Calculated properties

* Gd7O12 (R-3), calculated at 300 K: r2SCAN (remark: metallic, and in good metals electrons carry most of the heat; the lattice part leaves out scattering by electrons, so may be too high) lattice thermal conductivity κL of an individual 100 nm crystallite along the a axis 2.4 W/(m K), intragranular κ_lat along the b axis (grain size 100 nm) 2.4 W/(m K), phonon thermal conductivity in the c direction inside one 100 nm grain 2.5 W/(m K)
* VSrTeO6 (P-31c): r2SCAN Sr c-axis RMS displacement at 298 K 0.078 Å, √⟨u_⊥c²⟩ of Sr at 298 K 0.100 Å, V c-axis RMS displacement at 298 K 0.088 Å, √⟨u_⊥c²⟩ of V at 298 K 0.076 Å, Te c-axis RMS displacement at 298 K 0.085 Å, √⟨u_⊥c²⟩ of Te at 298 K 0.068 Å
* MoLaN3 (C2/c), p-type carriers: HSE06 with spin–orbit coupling Seebeck coefficient S at T = 300 K and doping concentration 1e+18 cm⁻³ 708 μV/K, Seebeck coefficient S at T = 300 K and doping concentration 1e+19 cm⁻³ 510 μV/K, Seebeck coefficient S at T = 300 K and doping concentration 1e+20 cm⁻³ 313 μV/K, Seebeck coefficient S at T = 300 K and doping concentration 1e+21 cm⁻³ 128 μV/K
* LaCrSe3 (Pnma), at 600 K: r2SCAN 50% quantile of the κL-weighted phonon frequency distribution for a 100 nm grain size 63 cm-1, 90% quantile of the κL-weighted phonon frequency distribution for a 100 nm grain size 125 cm-1
* Al2BaSi2 (I4/mmm), p-type carriers: HSE06 with spin–orbit coupling Seebeck coefficient S at T = 600 K and doping concentration 1e+18 cm⁻³ 6 μV/K, Seebeck coefficient S at T = 600 K and doping concentration 1e+19 cm⁻³ 6 μV/K, Seebeck coefficient S at T = 600 K and doping concentration 1e+20 cm⁻³ 7 μV/K, Seebeck coefficient S at T = 600 K and doping concentration 1e+21 cm⁻³ 6 μV/K
* inverse spinel In2NiS4 (Imma), calculated at 600 K: r2SCAN 50% quantile of the κL-weighted phonon frequency distribution for a 100 nm grain size 50 cm-1, 90% quantile of the κL-weighted phonon frequency distribution for a 100 nm grain size 128 cm-1
* Mn(SeO3)2 (P21/c): r2SCAN+U √⟨u_a²⟩ of O at 298 K 0.094 Å, square root of the b-axis mean-square displacement of O at 298 K 0.102 Å, O c-axis RMS displacement at 298 K 0.099 Å
* TiAl2Cl8 (C2/c): r2SCAN+U+rVV10 and HSE06 frequency of the strongest IR mode 468 cm-1, band strength A of the most intense IR absorption 600 km/mol, IR intensity summed over all modes 2100 km/mol, highest polar LO phonon frequency 572 cm-1
* CuY3SiS7 (P63): r2SCAN square root of the per-axis mean-square displacement (MSD) of Y at 298 K 0.087 Å, square root of the per-axis mean-square displacement (MSD) of Cu at 298 K 0.104 Å, square root of the per-axis mean-square displacement (MSD) of Si at 298 K 0.079 Å, square root of the per-axis mean-square displacement (MSD) of S at 298 K 0.086 Å
* SrS3 (P-421m): r2SCAN calculated direct gap Eg^dir 1.87 eV
* SrInF5 (C2/c): r2SCAN √⟨u_a²⟩ of Sr at 298 K 0.082 Å, square root of the b-axis mean-square displacement of Sr at 298 K 0.086 Å, Sr c-axis RMS displacement at 298 K 0.099 Å, √⟨u_a²⟩ of In at 298 K 0.077 Å, square root of the b-axis mean-square displacement of In at 298 K 0.072 Å, In c-axis RMS displacement at 298 K 0.072 Å
* V2Ba3S8 (R-3m), conduction electrons: r2SCAN with spin–orbit coupling (remark: The undoped crystal's own electrons and holes change the coefficient by 10 μV/K or more up to 10¹⁸ per cm³ at 900 K, and the second set's often at heavier doping and lower temperature too. Those values hang on the gap, and on giving electrons and holes the same relaxation time. r2SCAN usually makes a gap too narrow. HSE06 gives these bands a gap of 2.12 eV) Seebeck coefficient S at T = 300 K and doping concentration 1e+18 cm⁻³ -691 μV/K, Seebeck coefficient S at T = 300 K and doping concentration 1e+19 cm⁻³ -493 μV/K, Seebeck coefficient S at T = 300 K and doping concentration 1e+20 cm⁻³ -295 μV/K, Seebeck coefficient S at T = 300 K and doping concentration 1e+21 cm⁻³ -105 μV/K
* Cu6La6O17 (P312): r2SCAN square root of the per-axis mean-square displacement (MSD) of La at 298 K 0.075 Å, square root of the per-axis mean-square displacement (MSD) of Cu at 298 K 0.071 Å, square root of the per-axis mean-square displacement (MSD) of O at 298 K 0.100 Å
* Rh5InS8 (F-43m): PBEsol+U static dielectric constant 17.1
* HfTi2Pd4As4 (Pm), holes: r2SCAN with spin–orbit coupling (remark: The undoped crystal's own electrons and holes change the coefficient by 10 μV/K or more up to 10²⁰ per cm³ at 300 K, up to 10²¹ at 600 K and up to 10²¹ at 900 K, and the second set's often at heavier doping and lower temperature too. Those values, of which some even have their sign reversed, hang on the overlap, and on giving electrons and holes the same relaxation time. r2SCAN can close a real gap. HSE06 gives these bands no gap) Seebeck coefficient S at T = 300 K and doping concentration 1e+18 cm⁻³ -4 μV/K, Seebeck coefficient S at T = 300 K and doping concentration 1e+19 cm⁻³ -3 μV/K, Seebeck coefficient S at T = 300 K and doping concentration 1e+20 cm⁻³ 6 μV/K, Seebeck coefficient S at T = 300 K and doping concentration 1e+21 cm⁻³ 39 μV/K
* V3Ba5O12F apatite, calculated at 300 K: r2SCAN lattice thermal conductivity κL of an individual 100 nm crystallite along the a axis 0.94 W/(m K), intragranular κ_lat along the b axis (grain size 100 nm) 0.94 W/(m K), phonon thermal conductivity in the c direction inside one 100 nm grain 1.0 W/(m K)